DFT results

Formula & Space group & System & Theory & Remark & Lowest optical phonon at the zone centre (negative if imaginary) [cm⁻¹] \\
\hline
WFe5 & P-62m & on the lattice of WNi5 & r2SCAN meta-GGA & doubtful & -134.9 \\